Compound, Space group, Case, Method, Remark, Result, expt.
Al₂PtRh, P4/mmm, -, optPBE-vdW, -, DOS within ~0.2 eV of EF 0.284 states/eV per atom; mean Fermi speed 8.088 10⁵ m/s, -
Hf₂PdPt, Amm2, -, MACE-MPA-0 (machine-learned potential), without LO-TO splitting, highest Γ-point phonon frequency 153 1/cm, -
WC-type SeZr, -, -, DFT (LDA), -, volume 19.1 A^3/atom, -
BeCu₂S₄Si, I4̄2m, ε_biax = +2% in the (100) plane, DFT-PBEsol, -, E_strained − E_unstrained 4.823 meV/atom; average in-plane stress (σxx + σyy)/2 (tensile > 0) 2.340 GPa, -
AgLiSe₆Ta₂, R3, -, DFT-PBEsol, -, E_form -0.57 eV/atom, -
Al₄LaTi₂, I4/mmm, -, DFT (r2SCAN), -, volume 19.3 A^3/atom, -
AuCaH₃, R3m, -, SG4, -, E_form -0.26 eV/atom, -
BaIn₂Mg₂, I4/mmm, -, hybrid DFT (HSE06), without LO-TO splitting, highest Γ-point phonon frequency 204 1/cm, -
BiPSc₂, P6₃/mmc, at a pressure of 2 GPa, DFT-PBEsol, without LO-TO splitting, highest Γ-point phonon frequency 352 1/cm, -
CoGeSn, F4̄3m, -, DFT (r2SCAN), -, DOS within ~0.2 eV of EF 0.494 states/eV per atom; VRH shear modulus G 35.61 GPa; Young's modulus E in the Hill approximation 97.16 GPa; C11 180.9 GPa; C12 88.49 GPa; C44 29.90 GPa, -
Ga2Se3, Cmc21, -, rVV10, -, E_form -0.47 eV/atom, "Ga2Se3 (phase not stated): formation enthalpy = -406 kJ/mol, or -0.841 eV/atom (298 K, emf cell)"
S₆W₂Zr, C2/m, -, rVV10, -, min. optical phonon freq. at Γ (imag. as negative) 49.86 1/cm, -
AcAgPb₂Se₄, I4/mmm, in the unit cell of NaAcPb₂Se₄, DFT (r2SCAN), -, mean NN distance 3.087 Å; mean bond length between the Ag site and its 6 nearest neighbours 3.088 Å, -
AlTiTa, P4/nmm, -, HSE12s, -, theoretical Eg 0.00 eV, -
BiIn₂N₆Sc₃, P3m1, -, SOGGA, -, volume 12.4 A^3/atom, -
LaO₂, Immm, -, PET-OMat-S (machine-learned potential), -, volume 16.7 A^3/atom, -
MgHgZn2S4, R3m, -, hybrid DFT (HSE06), -, volume 22.1 A^3/atom, -
InGa2AlP4, P-42m, -, DFT (r2SCAN), -, mass per unit volume 3.890 g/cm^3; mean NN distance 2.397 Å; cell length a 5.564 Å; c-axis length 5.585 Å; mean bond length between the P site and its 4 nearest neighbours 2.414 Å, -
CsH₂NaPd, I4mm, ε_biax = -1.5% in the (001) plane, DFT (r2SCAN), -, strain perpendicular to the (001) plane 0.602 %, -
BiCoS, Pmn2₁, -, MS2, doubtful: it includes the strain energy of another functional's geometry, E_form -0.29 eV/atom, -
Mo₃N, R3̄c, in the unit cell of Ti₃N, DFT (r2SCAN), -, theoretical Eg 0.00 eV, -
AlNbO₆Pb₂, Fm3̄m, -, DFT-PBEsol, -, volume 12.0 A^3/atom, -
CuGaTe₄Zn₂, I4̄2m, ε_biax = -1.6% in the (100) plane, MACE-MPA-0 (machine-learned potential), -, min. optical phonon freq. at Γ (imag. as negative) 53.63 1/cm, -
Nb11Os, Immm, at 12 GPa, optPBE-vdW, -, DOS within ~0.4 eV of EF 1.053 states/eV per atom, -
AlCu₂Ti, Fm3̄m, "under biaxial strain of +2% in the (110) plane, other dimensions fixed", hybrid DFT (HSE06), -, min. optical phonon freq. at Γ (imag. as negative) 128.9 1/cm, -
CoCr₃Nb₂, R3̄m, -, DFT (r2SCAN), -, volume 13.4 A^3/atom, -
CaHf₂Pt₃, P4/mmm, -, AM05, -, theoretical Eg 0.00 eV, -
CuRu₂W, P4/mmm, -, WC, -, theoretical Eg 0.00 eV, -
Ge₂Rh₃, P3̄m1, -, PET-MAD-S 1.6 (machine-learned potential), -, compression modulus 183 GPa, -
NiCuZnAl, Cmm2, -, SG4, -, DOS within ~0.4 eV of EF 0.362 states/eV per atom, -
TiGaAl, P4/nmm, -, MACE-MPA-0 (machine-learned potential), -, C44 34.08 GPa; ν (Hill average) 0.276; isotropic aggregate VP 5.677 km s⁻¹; polycrystalline transverse sound velocity 3.156 km s⁻¹; Debye temperature (elastic) 416.3 K, -
Na2ThP2, P-3m1, +4.5% uniaxial strain along [0001], RS-DDH, -, theoretical minimum direct energy gap 2.246 eV, -